## Li3Ba4SiP2 (R3m), (0001) surface
r2SCAN results
N2 adsorption energy ΔE_ads in the molecular state from r2SCAN: -0.40 eV